Relaxed structures from a DFT study of these cases:
- N on O's site with added H near the interface of amorphous Al2O3 on amorphous InGaZnO4
- N on O's site near the interface of amorphous Al2O3 on amorphous InGaZnO4

They can include metastable forms and reference structures, such as a clean host or a free molecule. Learned potentials proposed many of the starting structures, and made any amorphous part.

A periodic cell (Al52Ga20HIn20NO157Zn20, charge +1, net moment 1 μB), relaxed in r2SCAN:
271
Lattice="11 0 0 0 11 0 0 0 25.6374" pbc="T T T"
O 7.567 9.484 0.213
O 0.273 9.916 0.24
Ga 8.298 3.761 0.313
In 2.571 3.945 0.495
Zn 6.958 0.26 0.685
Zn 3.55 0.535 0.676
O 5.699 7.192 0.669
In 9.401 9.087 1.04
Ga 5.686 5.302 1.074
O 8.963 5.332 1.113
In 3.568 7.509 1.079
O 1.381 7.72 1.145
O 5.836 3.229 1.172
In 10.943 6.144 1.183
O 3.832 5.382 1.326
O 3.077 2.197 1.646
O 9.08 2.662 1.604
Zn 10.982 2.893 1.635
O 3.324 9.817 1.602
O 0.406 0.97 1.74
Zn 1.447 9.643 1.848
O 0.921 4.466 2.193
O 5.807 0.284 2.352
O 8.764 10.621 2.428
O 9.616 7.558 2.541
Ga 5.764 2.119 2.566
O 6.37 5.552 2.87
Zn 8.428 5.824 2.964
Ga 10.337 0.31 3.063
O 4.258 7.694 3.095
Ga 2.811 2.021 3.438
Zn 8.82 2.891 3.492
O 0.366 9.737 3.501
In 4.235 9.875 3.497
O 0.996 6.707 3.724
O 7.129 2.101 3.818
O 4.564 2.685 3.89
Zn 4.941 4.697 3.954
Ga 1.301 4.865 3.986
Ga 10.697 7.995 3.983
In 7.331 10.914 4.089
O 2.884 0.365 4.181
O 9.332 4.546 4.272
Zn 2.821 7.118 4.255
In 5.996 7.314 4.283
O 1.613 2.999 4.388
O 10.078 1.476 4.468
O 5.985 9.381 4.474
O 3.167 5.191 4.578
O 7.895 6.88 4.984
Zn 1.56 10.207 5.038
O 2.895 8.829 5.125
O 8.727 10.033 5.415
Ga 5.69 2.426 5.486
O 6.125 4.24 5.53
Zn 0.092 2.95 5.669
O 10.617 8.125 5.793
O 6.561 0.893 5.921
O 0.816 4.893 5.919
In 8.231 4.976 5.961
O 5.028 6.824 6.123
In 9.706 0.536 6.408
In 2.762 4.04 6.39
O 4.122 2.332 6.595
In 8.612 8.22 6.556
Zn 0.228 6.514 6.74
O 0.758 10.748 6.734
In 3.818 8.274 6.917
O 9.707 2.604 7.045
Zn 2.712 0.927 7.082
O 1.467 2.512 7.204
Zn 5.606 5.367 7.342
O 4.087 10.386 7.294
O 9.343 6.286 7.393
O 1.69 7.659 7.615
In 6.29 10.803 7.623
O 7.385 4.389 7.791
O 7.002 8.809 7.764
Ga 0.764 9.267 7.865
O 8.399 0.392 8.077
O 3.956 4.502 8.061
In 8.044 2.516 8.509
O 6.036 1.838 8.65
Ga 4.375 2.689 8.556
O 10.077 9.028 8.639
In 0.182 3.04 8.792
Zn 8.47 5.484 9.031
O 4.119 8.305 9.026
O 3.276 1.151 9.116
O 5.897 6.103 9.232
Ga 3.807 10.205 9.203
O 1.881 9.777 9.335
Zn 2.211 7.586 9.578
In 6.241 8.139 9.598
O 9.36 3.756 9.681
O 10.825 1.218 9.807
O 5.646 10.332 9.771
In 9.327 10.799 9.867
Zn 1.576 0.527 10.112
O 1.59 3.862 10.072
O 8.275 7.057 10.212
Ga 9.952 7.867 10.162
Ga 4.639 5.266 10.272
O 4.498 3.4 10.376
O 0.455 6.895 10.376
Zn 6.082 1.174 10.525
O 8.034 1.354 10.566
O 3.172 6.391 10.758
Ga 2.856 2.993 11.188
O 9.759 9.348 11.306
In 1.19 5.34 11.619
O 2.194 1.375 11.7
In 9.336 2.5 11.667
O 3.413 9.315 11.822
Zn 7.376 6.444 11.942
O 5.415 5.865 11.966
Ga 4.23 7.464 11.972
O 5.931 8.409 11.977
O 5.248 1.155 12.217
O 10.664 3.882 12.331
H 9.229 4.797 12.332
O 8.241 4.731 12.416
Zn 5.021 10.273 12.405
O 2.779 4.218 12.534
O 10.237 0.952 12.827
Ga 1.052 1.195 13.107
Ga 9.833 8.979 13.124
O 8.341 7.777 13.223
Ga 2.341 9.086 13.34
O 0.579 8.292 13.428
Zn 4.27 4.866 13.471
O 3.288 7.313 13.52
Ga 5.994 2.037 13.605
O 7.894 2.211 13.633
O 0.647 5.633 13.674
Ga 6.745 8.453 13.808
N 5.903 3.904 13.887
O 1.646 10.722 13.959
Al 0.084 4.033 14.123
Al 7.845 4.088 14.08
O 6.286 10.198 14.059
O 1.019 2.544 14.297
O 9.521 9.932 14.647
Al 0.683 7.014 14.678
In 9.354 1.059 14.809
O 9.459 3.813 14.883
O 7.548 5.621 15.036
O 3.211 9.223 15.105
O 5.776 7.604 15.224
O 5.375 1.48 15.319
Al 3.688 7.506 15.349
O 4.149 5.713 15.385
O 10.252 7.254 15.655
Al 2.056 10.421 15.705
Al 6.209 10.946 15.66
O 3.101 3.423 15.815
Al 5.88 5.715 15.771
O 2.008 6.804 15.776
Al 1.44 2.535 16.068
O 0.696 4.279 16.062
Al 2.482 5.071 16.102
Al 8.691 6.514 16.087
Al 9.878 8.988 16.133
O 7.843 0.353 16.208
O 2.302 1.025 16.298
Al 4.619 2.753 16.381
O 8.213 8.258 16.382
O 0.539 9.668 16.372
O 10.574 1.885 16.459
O 5.821 4.077 16.64
Al 9.837 3.573 16.699
O 5.567 9.762 16.788
Al 6.536 8.217 16.944
O 8.961 5.152 17.214
O 8.106 2.822 17.259
O 4.003 7.673 17.313
O 6.668 6.371 17.362
Al 7.297 4.346 17.605
O 2.772 10.175 17.664
Al 7.918 1.163 17.783
O 4.343 1.957 17.913
O 2.545 5.218 17.871
Al 4.234 9.32 17.858
Al 2.672 1.083 18.142
O 1.569 2.597 18.056
Al 1.025 9.594 18.086
Al 2.762 6.887 18.346
O 10.35 3.515 18.508
O 10.198 9.102 18.508
O 6.509 0.534 18.646
O 1.403 7.964 18.579
O 9.354 0.81 18.743
Al 10.919 1.793 18.651
Al 1.179 4.315 18.659
O 6.747 8.494 18.72
O 0.91 0.215 18.827
O 0.136 5.757 18.884
Al 9.473 5.057 19.213
Al 7.215 6.781 19.158
O 7.469 4.752 19.324
O 8.957 6.847 19.327
Al 10.715 7.445 19.27
Al 5.15 1.525 19.469
O 4.565 9.358 19.64
Al 9.491 10.295 19.644
Al 6.396 9.969 19.803
O 3.375 0.906 19.869
O 3.474 6.746 19.96
O 0.466 1.921 20.447
O 1.885 4.252 20.36
O 5.962 6.396 20.363
O 6.008 2.811 20.457
O 8.011 10.172 20.511
Al 0.986 0.204 20.723
Al 6.162 4.63 20.796
Al 4.855 7.77 20.756
O 5.588 0.362 20.88
O 9.781 4.719 20.941
O 2.091 9.777 20.851
Al 3.779 10.497 20.947
O 0.121 7.49 20.999
Al 2.96 5.484 21.074
O 10.464 10.358 21.07
Al 1.302 3.007 21.49
O 6.211 8.789 21.464
O 4.388 4.576 21.641
Al 6.61 1.667 21.828
Al 0.064 5.796 21.817
Al 1.678 8.185 21.777
O 3.62 8.245 22.018
Al 7.601 9.623 22.144
O 1.831 6.288 22.167
O 8.277 2.347 22.255
O 7.199 4.86 22.306
Al 8.885 4.203 22.394
O 1.001 0.478 22.535
O 2.697 2.46 22.503
O 0.434 3.982 22.646
O 3.879 10.946 22.759
Al 4.148 3.373 22.921
Al 10.614 10.244 22.87
O 6.994 0.107 23.015
O 9.07 9.083 22.994
O 5.617 2.406 23.132
O 9.789 5.947 23.09
Al 2.474 0.857 23.31
O 0.775 8.866 23.278
O 5.029 6.438 23.618
Al 4.143 7.906 23.646
Al 6.585 5.761 23.713
Al 9.279 7.466 23.767
Al 5.356 10.83 23.751
Al 8.71 1.729 23.879
O 10.004 0.537 24.188
O 9.316 3.551 24.216
O 7.581 7.17 24.198
Al 0.101 3.945 24.341
O 5.354 9.124 24.256
O 4.059 3.479 24.689
O 2.824 8.043 24.775
O 2.148 0.532 24.969
Al 5.714 2.646 25.023
Al 1.042 8.396 25.017
O 6.698 4.613 25.104
O 5.199 0.813 25.237
O 7.504 1.958 25.185
O 0.991 5.158 25.23
O 10.268 7.663 25.233
Al 6.551 8.221 25.205
O 0.593 2.582 25.347
Al 0.443 0.747 25.501

A periodic cell (Al52Ga20HIn20NO157Zn20), relaxed in r2SCAN:
271
Lattice="11 0 0 0 11 0 0 0 25.6374" pbc="T T T"
O 7.583 9.477 0.238
O 0.282 9.912 0.248
Ga 8.295 3.738 0.323
In 2.574 3.945 0.502
Zn 6.927 0.24 0.69
Zn 3.559 0.536 0.689
O 5.71 7.183 0.66
Ga 5.697 5.297 1.083
O 8.973 5.32 1.083
In 3.584 7.513 1.09
O 1.397 7.712 1.131
In 9.418 9.089 1.08
O 5.862 3.219 1.186
In 10.953 6.135 1.158
O 3.843 5.382 1.322
O 3.089 2.199 1.647
O 9.074 2.656 1.629
O 3.351 9.805 1.6
Zn 10.98 2.886 1.653
O 0.397 0.963 1.757
Zn 1.475 9.636 1.847
O 0.93 4.469 2.175
O 5.814 0.286 2.347
O 9.658 7.521 2.539
O 8.808 10.573 2.524
Ga 5.808 2.109 2.59
O 6.405 5.556 2.868
Zn 8.452 5.794 2.941
Ga 10.382 0.297 3.131
O 4.321 7.701 3.098
Ga 2.855 2.023 3.446
Zn 8.866 2.85 3.539
O 0.416 9.715 3.5
In 4.292 9.884 3.493
O 1.089 6.714 3.709
O 7.16 2.075 3.853
O 4.606 2.682 3.905
Zn 4.998 4.699 3.976
Ga 1.343 4.867 3.971
Ga 10.756 7.96 3.972
O 2.919 0.36 4.17
O 9.348 4.55 4.248
In 7.419 10.93 4.213
O 1.622 2.997 4.347
Zn 2.909 7.114 4.305
In 6.061 7.341 4.303
O 10.095 1.45 4.534
O 6.049 9.409 4.47
O 3.211 5.173 4.569
O 7.94 6.917 5.039
Zn 1.61 10.175 5.039
O 2.983 8.84 5.14
Ga 5.733 2.431 5.525
O 6.175 4.246 5.537
O 8.782 10.091 5.592
Zn 0.128 2.913 5.659
O 10.674 8.12 5.765
O 0.846 4.897 5.893
O 6.638 0.935 6.022
In 8.295 5.001 5.962
O 5.031 6.825 6.097
In 2.79 4.066 6.394
O 4.147 2.365 6.599
In 9.783 0.533 6.652
Zn 0.309 6.535 6.729
In 8.704 8.249 6.662
O 0.855 10.751 6.735
In 3.909 8.313 6.955
Zn 2.749 0.925 7.075
O 9.728 2.632 7.061
O 1.506 2.533 7.173
Zn 5.658 5.392 7.326
O 4.164 10.412 7.322
O 9.43 6.275 7.375
O 1.77 7.669 7.602
O 7.435 4.431 7.791
O 7.002 8.827 7.795
In 6.386 10.858 7.755
Ga 0.812 9.273 7.871
O 3.985 4.541 8.073
O 8.452 0.416 8.332
In 8.067 2.567 8.539
O 10.111 8.942 8.511
Ga 4.374 2.712 8.567
O 6.044 1.915 8.683
In 0.248 3.074 8.781
Zn 8.55 5.529 8.997
O 3.292 1.174 9.091
O 4.179 8.347 9.074
O 5.892 6.144 9.186
Ga 3.858 10.237 9.227
O 1.925 9.76 9.343
O 10.932 1.114 9.462
O 9.459 3.853 9.645
Zn 2.18 7.627 9.583
In 6.281 8.173 9.648
O 5.651 10.453 9.869
O 1.645 3.947 10.031
Zn 1.628 0.543 10.066
Ga 4.569 5.312 10.146
Ga 9.937 7.931 10.081
O 8.271 7.083 10.173
In 9.359 0.146 10.348
O 4.469 3.439 10.386
O 0.427 6.953 10.415
Zn 6.024 1.373 10.62
O 7.968 1.692 10.632
O 3.123 6.415 10.729
Ga 2.821 3.053 11.219
O 9.678 9.342 11.302
O 2.177 1.404 11.666
In 9.208 2.983 11.688
In 1.145 5.367 11.651
O 5.385 5.929 11.849
Zn 7.367 6.238 11.782
O 3.375 9.376 11.83
Ga 4.194 7.515 11.913
O 5.875 8.483 11.909
O 5.189 1.343 12.33
O 0.022 3.61 12.311
O 8.265 4.696 12.399
Zn 4.935 10.429 12.402
O 10.095 0.987 12.506
O 2.782 4.262 12.589
Ga 0.901 1.224 12.958
Ga 9.773 8.899 13.101
O 8.251 7.709 13.227
Zn 4.417 4.842 13.309
Ga 2.263 9.062 13.31
O 3.256 7.327 13.467
O 0.501 8.24 13.463
O 7.805 2.222 13.62
Ga 5.914 2.269 13.744
O 0.429 5.62 13.676
Ga 6.614 8.453 13.694
O 1.505 10.717 13.848
Al 7.867 4.1 14.008
O 6.212 10.197 14.015
Al 0.088 3.952 14.118
N 5.992 4.117 14.186
H 8.057 6.512 14.191
O 0.868 2.36 14.362
O 9.494 9.975 14.551
In 9.29 1.116 14.706
Al 0.562 6.964 14.73
O 9.438 3.658 14.864
O 7.855 5.823 14.917
O 5.755 7.521 15.129
O 3.078 9.197 15.092
Al 3.622 7.465 15.304
O 5.346 1.484 15.379
O 4.07 5.692 15.391
Al 5.808 5.449 15.577
Al 1.921 10.435 15.59
Al 6.18 10.939 15.619
O 1.945 6.756 15.743
O 3.065 3.357 15.825
O 10.197 7.295 15.786
O 0.678 4.22 16.016
Al 1.413 2.468 16.089
Al 2.466 5.023 16.07
Al 9.805 9.061 16.072
O 7.828 0.331 16.162
O 2.271 0.956 16.307
Al 4.591 2.743 16.438
Al 8.641 6.596 16.385
O 8.159 8.375 16.4
O 0.459 9.716 16.371
O 10.538 1.822 16.532
Al 9.803 3.497 16.695
O 5.513 9.735 16.721
Al 6.45 8.173 16.85
O 5.716 4.098 16.87
O 8.945 5.048 17.207
O 6.825 6.35 17.235
O 8.058 2.764 17.275
O 3.999 7.65 17.281
Al 7.267 4.275 17.662
O 2.749 10.143 17.739
Al 7.892 1.095 17.759
O 2.512 5.183 17.848
Al 4.216 9.3 17.841
O 4.297 1.898 17.942
O 1.554 2.555 18.056
Al 1.008 9.573 18.073
Al 2.642 1.018 18.156
Al 2.756 6.852 18.307
O 10.336 3.48 18.516
O 1.389 7.922 18.527
O 6.477 0.475 18.63
Al 10.885 1.75 18.62
O 10.217 9.087 18.566
Al 1.173 4.27 18.66
O 6.648 8.434 18.666
O 0.876 0.189 18.839
O 9.31 0.775 18.759
O 0.133 5.717 18.901
Al 7.189 6.758 19.113
Al 9.471 5.016 19.194
O 8.947 6.826 19.176
Al 10.723 7.422 19.239
O 7.469 4.743 19.348
Al 5.123 1.484 19.479
O 4.543 9.335 19.642
Al 9.489 10.273 19.661
Al 6.372 9.925 19.776
O 3.336 0.878 19.914
O 3.456 6.72 19.935
O 5.944 6.368 20.328
O 0.445 1.904 20.447
O 1.889 4.215 20.355
O 5.997 2.786 20.45
O 7.992 10.084 20.482
Al 0.97 0.193 20.725
Al 4.837 7.745 20.732
Al 6.15 4.611 20.796
O 5.586 0.332 20.879
O 9.744 4.734 20.938
O 2.054 9.742 20.856
O 0.088 7.473 20.982
Al 3.748 10.451 20.954
Al 2.948 5.462 21.056
O 10.431 10.379 21.102
Al 1.293 2.978 21.487
O 6.193 8.745 21.463
O 4.379 4.563 21.641
Al 6.601 1.646 21.821
Al 0.042 5.785 21.803
Al 1.651 8.163 21.77
O 3.608 8.225 22.006
O 1.81 6.271 22.142
Al 7.585 9.589 22.131
O 8.268 2.334 22.254
O 7.186 4.849 22.308
Al 8.874 4.189 22.396
O 1.005 0.462 22.544
O 2.687 2.455 22.523
O 0.406 3.959 22.63
O 3.869 10.921 22.764
Al 4.144 3.363 22.927
Al 10.604 10.238 22.885
O 6.993 0.087 23
O 9.055 9.068 22.999
O 5.611 2.387 23.129
O 9.789 5.939 23.097
Al 2.473 0.846 23.32
O 0.759 8.844 23.278
O 5.025 6.428 23.609
Al 4.151 7.903 23.635
Al 6.58 5.752 23.718
Al 5.356 10.823 23.742
Al 9.281 7.459 23.779
Al 8.709 1.719 23.878
O 10.001 0.526 24.197
O 9.309 3.537 24.213
O 7.582 7.156 24.204
Al 0.097 3.929 24.334
O 5.372 9.116 24.251
O 4.066 3.473 24.695
O 2.837 8.05 24.77
O 2.15 0.533 24.982
Al 5.719 2.642 25.029
Al 1.05 8.392 25.018
O 6.692 4.596 25.101
O 5.199 0.805 25.229
O 7.505 1.943 25.186
O 1.002 5.145 25.206
O 10.268 7.665 25.243
Al 6.567 8.22 25.211
O 0.579 2.575 25.356
Al 0.444 0.743 25.52

A periodic cell (Al52Ga20HIn20NO157Zn20), relaxed in r2SCAN:
271
Lattice="11 0 0 0 11 0 0 0 25.6374" pbc="T T T"
O 7.597 9.487 0.236
Ga 8.303 3.741 0.326
O 0.291 9.924 0.26
In 2.586 3.949 0.505
Zn 6.928 0.247 0.674
Zn 3.572 0.534 0.681
O 5.724 7.191 0.661
Ga 5.71 5.303 1.086
O 8.988 5.319 1.085
In 3.595 7.516 1.085
O 1.407 7.72 1.13
In 9.428 9.093 1.088
O 5.879 3.222 1.185
In 10.965 6.143 1.161
O 3.856 5.388 1.321
O 3.103 2.2 1.635
O 9.079 2.652 1.627
O 3.366 9.799 1.586
Zn 10.983 2.889 1.66
O 0.412 0.969 1.768
Zn 1.492 9.639 1.852
O 0.939 4.468 2.177
O 5.811 0.283 2.321
O 9.675 7.519 2.542
O 8.832 10.563 2.546
Ga 5.822 2.1 2.582
O 6.417 5.553 2.871
Zn 8.468 5.787 2.947
Ga 10.407 0.293 3.143
O 4.338 7.699 3.095
Ga 2.869 2.014 3.432
Zn 8.869 2.835 3.539
O 0.437 9.708 3.507
In 4.327 9.881 3.473
O 1.108 6.708 3.704
O 7.169 2.049 3.85
O 4.618 2.672 3.895
Zn 5.009 4.688 3.981
Ga 1.357 4.86 3.968
Ga 10.776 7.952 3.975
O 2.94 0.345 4.141
In 7.459 10.92 4.237
O 1.642 2.986 4.342
O 9.349 4.532 4.25
Zn 2.926 7.11 4.3
In 6.079 7.332 4.299
O 10.101 1.438 4.547
O 6.081 9.401 4.454
O 3.222 5.168 4.57
O 7.958 6.903 5.038
Zn 1.646 10.17 5.03
O 3.014 8.832 5.142
Ga 5.733 2.404 5.517
O 6.183 4.216 5.533
Zn 0.123 2.889 5.64
O 8.806 10.085 5.634
O 10.693 8.094 5.769
O 0.841 4.87 5.88
O 6.639 0.912 6.025
In 8.292 4.981 5.964
O 5.062 6.808 6.099
In 2.784 4.03 6.376
O 4.139 2.323 6.581
In 9.818 0.508 6.715
Zn 0.31 6.499 6.732
In 8.72 8.226 6.67
O 0.889 10.722 6.733
In 3.93 8.288 6.954
Zn 2.744 0.896 7.086
O 9.714 2.62 7.061
O 1.492 2.505 7.159
Zn 5.651 5.371 7.334
O 4.181 10.387 7.343
O 9.43 6.244 7.383
O 1.798 7.62 7.591
O 7.42 4.417 7.79
O 7.011 8.792 7.809
Ga 0.836 9.218 7.84
In 6.392 10.82 7.753
O 3.986 4.507 8.046
O 8.436 0.402 8.356
In 8.046 2.553 8.537
Ga 4.373 2.692 8.538
O 10.129 8.906 8.468
O 6.033 1.879 8.668
In 0.21 3.065 8.752
Zn 8.514 5.523 9.011
O 3.292 1.158 9.098
O 4.193 8.306 9.074
O 5.912 6.104 9.216
Ga 3.863 10.197 9.245
O 1.937 9.722 9.325
O 10.912 1.079 9.379
Zn 2.224 7.589 9.579
O 9.428 3.84 9.65
In 6.295 8.135 9.666
O 5.654 10.407 9.894
Zn 1.596 0.503 10.012
O 1.625 3.929 9.979
Ga 9.959 7.931 10.058
Ga 4.622 5.278 10.21
O 8.294 7.076 10.198
In 9.356 0.178 10.377
O 4.473 3.402 10.377
O 0.448 6.941 10.382
Zn 5.998 1.347 10.594
O 7.934 1.698 10.647
O 3.15 6.374 10.752
Ga 2.788 2.998 11.13
O 9.736 9.359 11.262
O 2.122 1.373 11.618
In 1.158 5.35 11.603
In 9.142 3.013 11.703
O 3.413 9.33 11.812
O 5.396 5.868 11.927
Zn 7.48 6.321 11.922
Ga 4.212 7.45 11.971
O 5.906 8.41 11.954
O 5.194 1.235 12.31
O 10.959 3.66 12.28
Zn 5.037 10.314 12.356
O 10.079 0.998 12.47
O 2.739 4.17 12.532
O 8.102 4.627 12.459
Ga 0.881 1.215 12.939
Ga 9.796 8.923 13.067
Zn 4.393 4.637 13.221
O 8.32 7.741 13.2
Ga 2.295 9.089 13.29
O 0.533 8.269 13.404
O 3.23 7.332 13.5
Ga 5.914 2.118 13.729
O 7.796 2.191 13.699
O 0.542 5.613 13.652
Ga 6.704 8.402 13.756
O 1.516 10.733 13.845
O 6.281 10.147 14.044
Al 0.058 3.978 14.075
Al 7.773 4.062 14.098
O 0.789 2.36 14.342
N 5.82 3.919 14.282
O 9.498 9.998 14.527
In 9.32 1.127 14.736
Al 0.605 6.994 14.655
O 9.433 3.739 14.852
O 7.564 5.568 15.121
O 5.743 7.485 15.144
O 3.083 9.217 15.098
Al 5.777 5.511 15.348
Al 3.6 7.478 15.327
O 5.319 1.368 15.377
O 4.039 5.7 15.43
O 10.174 7.3 15.622
Al 1.913 10.439 15.592
Al 6.23 10.875 15.65
O 3.01 3.366 15.776
O 1.915 6.788 15.77
O 0.655 4.245 16.013
Al 2.42 5.043 16.048
Al 9.786 9.043 16.017
Al 1.354 2.488 16.073
Al 8.633 6.555 16.144
O 7.852 0.359 16.198
O 2.227 0.983 16.289
Al 4.515 2.659 16.308
O 8.135 8.313 16.333
O 0.433 9.71 16.357
O 10.493 1.881 16.531
Al 9.806 3.597 16.679
O 5.534 9.693 16.749
Al 6.458 8.123 16.922
O 5.549 4.156 17.021
O 7.965 2.915 17.19
O 9.023 5.189 17.233
O 3.975 7.665 17.295
O 6.779 6.354 17.424
H 4.893 4.647 17.549
Al 7.308 4.507 17.623
Al 7.873 1.229 17.745
O 2.725 10.171 17.711
O 2.544 5.188 17.838
Al 4.189 9.32 17.832
O 4.264 1.935 17.892
O 1.532 2.587 18.044
Al 2.615 1.047 18.139
Al 0.971 9.601 18.066
Al 2.723 6.875 18.314
O 10.319 3.53 18.508
O 1.375 7.964 18.544
O 6.466 0.554 18.602
Al 10.868 1.804 18.63
O 10.194 9.122 18.583
Al 1.181 4.297 18.676
O 6.725 8.5 18.705
O 0.853 0.223 18.825
O 9.282 0.867 18.759
O 0.168 5.756 18.939
Al 9.491 5.062 19.239
Al 7.246 6.831 19.195
Al 10.722 7.463 19.295
Al 5.109 1.532 19.444
O 7.516 4.754 19.368
O 8.982 6.859 19.366
O 4.548 9.362 19.623
Al 9.473 10.345 19.649
Al 6.377 9.986 19.764
O 3.332 0.913 19.879
O 3.465 6.734 19.926
O 5.957 6.394 20.349
O 0.454 1.94 20.441
O 5.988 2.818 20.437
O 1.923 4.229 20.355
O 7.983 10.186 20.492
Al 0.971 0.221 20.718
Al 4.846 7.776 20.726
Al 6.184 4.634 20.799
O 5.568 0.37 20.853
O 2.069 9.78 20.855
Al 3.76 10.498 20.934
O 9.8 4.719 20.965
O 0.128 7.504 21.023
Al 2.969 5.485 21.068
O 10.43 10.412 21.09
O 6.203 8.783 21.449
Al 1.315 2.999 21.492
O 4.399 4.588 21.645
Al 6.601 1.669 21.807
Al 0.074 5.801 21.832
Al 1.678 8.194 21.787
O 3.621 8.239 22.004
Al 7.594 9.622 22.122
O 8.272 2.349 22.247
O 1.842 6.288 22.161
O 7.209 4.869 22.312
Al 8.889 4.201 22.403
O 1.007 0.497 22.533
O 2.713 2.461 22.51
O 0.463 3.983 22.653
O 3.876 10.936 22.752
Al 4.158 3.384 22.925
Al 10.611 10.262 22.876
O 6.986 0.108 22.989
O 9.063 9.087 22.985
O 5.626 2.413 23.122
O 9.805 5.956 23.107
Al 2.481 0.859 23.314
O 0.778 8.885 23.286
O 5.039 6.441 23.615
Al 4.161 7.911 23.635
Al 6.595 5.766 23.723
Al 5.358 10.831 23.734
Al 9.291 7.479 23.774
Al 8.717 1.731 23.87
O 10.008 0.538 24.194
O 9.327 3.544 24.206
O 7.594 7.173 24.203
Al 0.114 3.936 24.344
O 5.379 9.128 24.251
O 4.076 3.486 24.693
O 2.844 8.058 24.766
O 2.157 0.538 24.975
Al 5.728 2.654 25.024
Al 1.059 8.411 25.022
O 6.705 4.607 25.102
O 5.204 0.818 25.215
O 7.514 1.953 25.178
O 1.015 5.153 25.216
O 10.278 7.683 25.24
Al 6.577 8.231 25.211
O 0.587 2.579 25.365
Al 0.454 0.75 25.526
